{"formula": "hcp Ru Σ7 (0001) twist grain boundary containing Zn", "case": "solute coverage of one atom per 1.33 nm²", "xc": "DFT-r2SCAN", "remark": "not checked against measurements", "E_seg^FS (substitutional site in bulk Ru → most stable site on either fracture surface, negative = bound) [eV]": -1.35}